Computed values

Compound, Theory, Remark, Energy of substitutional Pd above the most favourable Pd configuration there [eV], Energy of the Pd–vacancy complex on Au sites above the most stable Pd configuration there [eV]
Pd grain-boundary diffusion in fcc Au along the Σ5 (310)[001] symmetric tilt boundary, r2SCAN, this method missed its lab check, 0.00, 0.20